Ir₉Nb₂Ti (space group No. 164) was studied in MS1 (remark: doubtful: it includes the strain energy of another functional's geometry), where its energy of mixing from TiIr3 and NbIr3 in the Pm-3m structure equals -12.57 meV/atom.